Calculated properties

| Crystal | Space group | System | Method | Result |
|---|---|---|---|---|
| La2ScAlO6 | Fm-3m | - | SevenNet-l3i5 (machine-learned potential) | mean atomic volume 12 Å³/atom |
| Sn2PbSi | Pmm2 | ε = +2.25% along [010], all other strain components zero | GGA-PBEsol | D(E) averaged from about 0.2 eV below to about 0.2 eV above EF 0.126 states/eV per atom; energy difference ΔE with respect to the unstrained lattice 3.622 meV/atom; tension-positive uniaxial stress 1.569 GPa |
| Li2Ga | Cmcm | +0.5% biaxial strain in the (010) plane | PET-OMat-S (machine-learned potential) | energy difference ΔE with respect to the unstrained lattice 0.123 meV/atom; average of the two in-plane principal stresses (tension taken as positive) 0.267 GPa |
| YSc2InN4 | Pmm2 | - | GGA-PBEsol | lattice parameter a 3.270 Å; lattice constant b 4.628 Å; c lattice constant 6.525 Å; mass density 5.880 g/cm³; average distance from each atom to its closest neighbor 2.260 Å; minimum first-shell coordination distance d_min of Y 2.318 Å |